DFT results

(11-20) KNaPH surface (P3m1), 14.9 Å thick | HISS | electron affinity (EA): 1.53 eV